Calculated properties

[DFT-LDA] CaZr2TeO8 [Cmmm], Cl substituting for O (next to 1 Ca, 1 Te and 1 Zr), 1 in 16 (remark: doubtful: it includes the strain energy of another functional's geometry): substitution energy = 2.9 eV
[GGA-PBEsol] rocksalt titanium(IV) carbide, C-site Si (Si_C), 1 in 27: substitution energy = 3.0 eV
[r2SCAN+SOC] yttrium hexaboride [Pm-3m, cubic], B-site C (C_B), 1 in 24 (remark: doubtful: it includes the strain energy of another functional's geometry): substitution energy = 1.5 eV
[DFT-LDA] ordered Si0.5Ge0.1Sn0.4 [I-4m2, tetragonal], Si-site Al (Al_Si) (site 3 of 3), 1 in 15 (remark: doubtful: it includes the strain energy of another functional's geometry): substitution energy = 0.2 eV